{"formula": "Mg2Pd5Al", "sg": "Pbam", "xc": "r²SCAN", "Drude plasma frequency [eV]": 4.48, "√⟨v_F²⟩ [×10⁵ m/s]": 7.63, "product of resistivity and mean free path [×10⁻¹⁶ Ω m²]": 19.4, "plasma frequency along the direction where it is lowest [eV]": 4.26, "plasma frequency along the direction where it is highest [eV]": 4.61, "figure of merit ρλ along the optimal transport axis [×10⁻¹⁶ Ω m²]": 18.7}
{"formula": "HfTiON2", "sg": "I4mm", "xc": "r²SCAN", "cohesive energy including spin-orbit coupling [eV atom⁻¹]": 6.89}
{"formula": "LiSbO3", "sg": "Pnna", "xc": "r²SCAN+SOC", "spin splitting of the valence band [meV]": 0.00, "VB spin-splitting coefficient α [eV Å]": 0.00, "magnitude of the conduction-band spin splitting [meV]": 0.00, "spin-splitting coefficient α for conduction electrons [eV Å]": 0.00}
{"formula": "Tl2NpSnS4", "sg": "P2/m", "xc": "r²SCAN+rVV10", "average Bader volume per Tl atom [Å3]": 30.2, "average Bader volume per Np atom [Å3]": 19.6, "average Bader volume per Sn atom [Å3]": 21.8, "average Bader volume per S atom [Å3]": 27.7}
{"formula": "CaIn2GaSn", "sg": "Cmcm", "xc": "r²SCAN", "mean Bader charge on calcium atoms [e]": 1.32, "mean Bader charge on indium atoms [e]": -0.23, "mean Bader charge on gallium atoms [e]": -0.28, "mean Bader charge on tin atoms [e]": -0.57}
{"formula": "CaMg5S6", "sg": "C2/m", "xc": "r²SCAN", "average Bader volume per Ca atom [Å3]": 12.2, "average Bader volume per Mg atom [Å3]": 5.8, "average Bader volume per S atom [Å3]": 30.2}
{"formula": "CsPt2Se3", "sg": "R-3m", "xc": "r²SCAN+rVV10", "shear modulus [GPa]": 16.3, "Young's modulus [GPa]": 41.9, "Poisson's ratio": 0.29, "mass per unit volume [g cm⁻³]": 7.55, "bulk modulus [GPa]": 28.9, "universal anisotropy": 1.6}
{"formula": "LaPdPt2", "sg": "P4/mmm", "xc": "r²SCAN", "reflectance (λ = 450 nm) [%]": 51, "reflectance (λ = 550 nm) [%]": 54, "reflectance (λ = 633 nm) [%]": 51, "reflectance (λ = 650 nm) [%]": 51}